According to TM, Bi₂NaO₆Sc [#146] (remark: doubtful: the cell isn't fully relaxed) has an atomic volume of 14.1 Å³ per atom.
At the HSE06+BSE level, Al₂NP [#38] shows a median optical excitation energy of 4.758 eV.
At the HISS level, Fe2PdAl2B2 [Cmmm] (-0.8% biaxial strain in the (001) plane) shows a magnetic moment of 0.58 Bohr magnetons per atom.
At the HSE level, Al₂Ga₂NP₃ [#8] (+2% equibiaxial strain in (100)) shows a maximum first-shell bond length around aluminum of 2.117 Å and a strain along the (100) plane normal of -0.869 %.